DFT results

Crystal	Space group	System	Method	Remark	Result
Al3Ir	P63/mmc	randomly placed Al atoms on Ir sites, 6.2 per 100 lattice sites, or 25% of the Ir sites	LDA on PBEsol geometries	the perfect host distorts too; the lattice partly rebuilt itself on relaxing; a cell changed shape, which a film might not allow	N(E$_{F}$) 0.29 states/(eV atom)
cobalt disilicide (CoSi$_{2}$)	#225	randomly placed Si atoms on Co sites, 12.1 defects per 100 lattice sites, i.e. 36% of the Co sublattice	r2SCAN on PBEsol geometries	a cell changed shape, which a film might not allow	N(E$_{F}$) 0.26 states/(eV atom)
Ir$_{80}$N$_{20}$ in amorphous form	-	structure obtained by quenching the liquid	GGA-PBEsol	some light atoms bonded to each other; a learned potential made the glass	electronic density of states at the Fermi energy 0.88 states/(eV atom)
ruthenium monosilicide (RuSi)	#221	antisite disorder, chemical long-range order 0.75 on a scale from 0 for random to 1 for ordered	r2SCAN on PBEsol geometries	the lattice partly rebuilt itself on relaxing; a cell changed shape, which a film might not allow; not fully relaxed	N(E$_{F}$) 0.30 states/(eV atom); ΔE per atom with respect to the ideal crystal 0.231 eV per atom